Computed values

compound, case, method, remark, "distance from the Ba atom to its nearest neighbour, N (charge -1) [Å]", displacement of the Ba atom from the lattice site (charge -1) [Å]
cubic BN, Ba substituting for B (Ba_{B}), DD-RSH-CAM, this charge state isn't settled, 2.08, 0.02